compound  symmetry  case  method  remark  result  experiment
BaGa₂Se₄  Cccm  (010) biaxial strain, ε = +2.25%  r2SCAN  -  a 6.443 Å; lattice constant b 11.22 Å; cell length c 11.72 Å; density ρ 4.646 g cm⁻³; mean nearest-neighbour distance 2.567 Å; shortest center-to-vertex distance in the Ba coordination polyhedron 3.415 Å  unstrained BaGa2Se4 (SrAl2Se4 type, Cccm): density 4.78 g/cm³ (directly measured density)
NpO₂F₂  R-3m  ε = +3% along [11-20], all other strain components zero  rVV10  -  magnetic moment 0.2 μB per atom  -
AgGa2S3Br  Cm  -  r2SCAN  -  density ρ 4.206 g cm⁻³; mean nearest-neighbour distance 2.308 Å; a 12.63 Å; lattice constant b 3.698 Å; cell length c 7.251 Å; lattice parameter β (conventional cell) 99.10 °  -
FePtAuCu  I-4m2  -  PBEsol  doubtful  magnetocrystalline anisotropy energy (positive for an easy axis) -0.585 meV atom⁻¹; K_MCA (> 0 for an easy axis) -6.777 MJ/m³  -